We ran ωB97M-V//r²SCAN+rVV10 on the ligand transfer F* + SOCl2 → Cl* + SOFCl, which hands Cl to a top Zr atom (originally bonded to 6 F) on beta-ZrF4 (-111) (1.80 nm² cell) (remark: not checked against measurements) and found that its adsorption energy before reaction (negative if bound) is -0.83 eV, its energy of reaction between the separated reactants and the separated products is 0.35 eV, its energy change from the separated reactants to the products as adsorbed, desorption not included is 0.69 eV and its ΔE (separated reactants → separated products, most stable surface structure found) is 0.14 eV.
We ran binary-encounter-Bethe (BEB) theory on Hartree-Fock orbitals with an ωB97M-V threshold on gaseous MgCp(OtBu) (name: (tert-butoxo)(cyclopentadienyl)magnesium) (remark: not checked against measurements) and found that its ionization rate constant Kiz for Maxwellian electrons at Te = 2 eV is 9.6e-16 m³/s, its ionization rate constant Kiz for Maxwellian electrons at Te = 3 eV is 6.5e-15 m³/s, its ionization rate constant Kiz for Maxwellian electrons at Te = 5 eV is 3.7e-14 m³/s and its ionization rate constant Kiz for Maxwellian electrons at Te = 10 eV is 1.8e-13 m³/s.
When the OH⁻/N(CH3)4⁺ etching of the Ge-H bond of the Ge(SiH3)3-H cluster (model for SiGe) in water (3 further explicit waters, etchant at 1 mol/L, its parts already together, an alternative to the lowest path found, associative path) is calculated with ωB97M-V/SMD//B3LYP-D4 (remark: this method missed its lab check; rough, as a constrained structure stands in for a saddle; ωB97M-V's barriers for Ge and SiGe are far above those from measured etch rates), the Gibbs free energy barrier at 25 °C (largest rise from the reactants or any preceding minimum) is 123.1 kJ/mol.
When supported Pd_6 on the bare CoSi2(111) surface terminated by the Si-Co-Si trilayer (lowest flat-lying form) is calculated with r²SCAN+rVV10 (remark: the flat form isn't level), the shortest Pd-Pd distance in the cluster is 2.74 Å, the shortest distance to a surface Si atom is 2.35 Å, the cluster charge by Bader (QTAIM) partitioning is -2.50 e, the sum of the Hirshfeld spin moments of the cluster atoms is 0.0 μ_B and the adhesion energy relative to the free cluster frozen in its supported geometry (positive = bound) is 22.65 eV.
When a Cl atom (bonded to Ta; Cl-Ta 2.35 Å; one of 4 alike) of intact adsorbed TaCl5 on α-cristobalite SiO2(101) with 4.9 single silanols per nm² (coverage 0.61 per nm²) is calculated with HSE06 ΔSCF on r²SCAN+rVV10 geometries (remark: not checked against measurements), the Cl 2p3/2 chemical shift referenced to gas-phase TaCl5, mean of 5 Cl bonded to Ta is -1.23 eV.
When HF-induced splitting of Ge(OGeH3)2(OH)-OGeH3 (GeO2 model cluster) at its Ge–O bond with H3O⁺ as co-reactant under aqueous conditions (3 further explicit waters, etchant at 1 mol/L, its parts already together, associative path) is calculated with ωB97M-V/SMD//B3LYP-D4 (remark: this method missed its lab check), the gas-phase ΔEel part of the activation Gibbs energy at 25 °C is -148.4 kJ/mol, the implicit-solvent correction to the activation free energy at 25 °C is 109.9 kJ/mol, the ΔZPVE term in ΔG‡ (25 °C) is 10.5 kJ/mol, the ΔH_therm contribution to ΔG‡(25 °C) is -0.8 kJ/mol and the −TΔS‡ at 25 °C is 58.7 kJ/mol.
When an In atom (bonded to 6 O at 2.04 to 2.31 Å) in amorphous phase of In-Ga-Zn-O with 3:2:1 cation stoichiometry (defect-free, quenched sample 4) is calculated with HSE06 on r²SCAN geometries (remark: such values missed their lab check, which had only other elements; a learned potential made the glass), the indium-115 quadrupolar coupling C_Q is 112 MHz.
When Al substituting for Zr adjacent to Ta substituting for Zr in baddeleyite (zirconium dioxide) (charge -1, spin 1/2, about C1 symmetry, nucleus: Zr with 7 O at 2.04 to 2.28 Å, 3.4 Å from the atom with the most spin) is calculated with DD-PBE0 on HSE06 geometries (remark: hardly checked against measurements for such a metal; the isotropic part lacks core polarization), the ⁹¹Zr anisotropic hyperfine coupling constant b (A∥ = a + 2b) is 0.61 MHz.
We ran r²SCAN+rVV10 on r²SCAN geometries on decohesion between adjacent (211) planes in cubic ScN (scandium nitride) (Fm-3m, #225) (cut between atomic planes 0.92 Å apart, with Sc and N outermost on both sides) (remark: not checked against measurements; may depend on the slab's thickness) and found that its work of cleavage into two relaxed (1×1) surfaces is 7.63 J m⁻².
We ran DFT-HSE06 on Ni in an interstitial position in GaAs (gallium arsenide) (in its lowest form at each charge) and found that its defect relaxation volume in charge state +1 at EF = E_VBM is 7.4 Å3, its V_rel (q = +1, EF = CBM) is 26.2 Å3, its lower bound over defect orientations of the formation energy change per unit tensile biaxial strain in the (001) plane, charge +1, Fermi level at VBM is -66 meV/%, its upper bound over defect orientations of the formation energy change per unit tensile biaxial strain in the (001) plane, charge +1, Fermi level at VBM is -25 meV/%, its strain derivative of the defect formation energy for uniaxial stress along [110] (tensile strain positive), charge state +1, EF at the VBM, minimum over defect orientations is -32 meV/% and its maximum strain derivative of the defect formation energy over orientations, uniaxial tension along [110], charge state +1, Fermi level at the VBM is -12 meV/%.
When an O atom (bonded to 4 In; 3.52 Å from the defect) at two interstitial H from a split H2 (charge 0; as one H on metal and a hydroxyl; the metals nearest to either H are In at 1.9 Å, In at 2.1 Å, In at 2.6 Å, In at 2.6 Å and In at 3.1 Å) in amorphous form of In2O3 is calculated with DFT-r2SCAN (remark: such values missed their lab check; a learned potential made the glass; includes a lasting rearrangement of the glass), the oxygen-17 quadrupolar coupling C_Q is -3.14 MHz and the EFG tensor asymmetry is 0.13.
When an O atom (neighbours Ga at 1.89 Å (which has 5 O), Ga at 2.00 Å (5 O), In at 2.18 Å (7 O), In at 2.29 Å (6 O)) in amorphous indium gallium oxide with an atomic In:Ga ratio of 1:1 (defect-free, quenched sample 8, 1 eV broadening, energy scale calibrated to ZnO's measured peak) is calculated with r²SCAN with a full core hole (remark: not checked against measurements; a learned potential made the glass), the oxygen K-edge photoabsorption cross section at peak 1 of 3 is 1.07 Mb, the σ_abs at O K-edge peak 2 of 3 is 0.98 Mb and the maximum cross-section of the 3rd of 3 peaks in the O K-edge absorption spectrum is 0.49 Mb.
We ran DFT-PBEsol on tetragonal (P42/nmc) HfO2 co-doped with 6.25 at.% Sr and 6.25 at.% W (cation basis) (stress-free, one quasi-random Hf28Sr2W2O64 cell) (remark: not checked against measurements; the tetragonal cell is distorted, and is tetragonal only on average) and found that its mean electronic dielectric constant is 5.19.
When 2H-MoSe2 (P63/mmc) with Sb on 2.08% of the Se sites (6.7×10²⁰ cm⁻³) (bulk layered crystal, periodic array of neutral dopants, at the undoped r2SCAN+rVV10 lattice, no spin-orbit coupling) is calculated with HSE06 on r²SCAN+rVV10 geometries (remark: this method missed its lab check), the calculated change in Eg with doping (host-like valence edge to host-like conduction edge) is -0.089 eV.
We ran rev-vdW-DF2 on adsorbed H atom on the Si-terminated (011) surface of IrSi (cell axes b < a < c) carrying 2.5 preadsorbed Cl per nm² (1.57 nm² cell) and found that its shortest H–Ir bond length between adsorbate and surface is 1.60 Å.
When Cu at the coincidence interface of Mo(110) with N-terminated WC-type TaN(0001) (one solute atom per 1.05 nm², matched at 15:14 surface cells, rotated by 0.4°, TaN strained by 1.4% and -0.7%) is calculated with DFT-r2SCAN (remark: this method missed its lab check; an idealized interface, with no sites tried inside the TaN; the fracture surfaces are metastable), the Rice-Wang change in cleavage work per impurity atom (negative when embrittling), impurity left on the Mo side of the cleaved interface is -1.04 eV and the work of separation with solute minus that without, per area (solute on the Mo side of the fracture) is -0.16 J m⁻².